DFT results

Q: What does r²SCAN give for a Ga atom (bonded to 4 O; 3.61 Å from the defect) at an O vacancy (charge +2; the missing O was bonded to 1 In, 1 Ga and 2 Zn; nearest metals Ga at 2.2 Å, In at 2.4 Å, Zn at 2.7 Å, Zn at 2.9 Å and Ga at 3.3 Å) in non-crystalline InGaZnO₄ formed by cooling at 270 kelvin per picosecond (remark: not checked against measurements; a learned potential made the glass; without the cell's charged background, about 0.2 eV higher per unit of positive charge; with the core hole its sign may differ)?
A: The initial-state contribution to the Ga 1s binding energy shift from the average over Ga atoms in the defect-free film is -0.25 eV and the Ga 1s BE shift (initial state only, same atom, defective minus pristine) is -0.12 eV.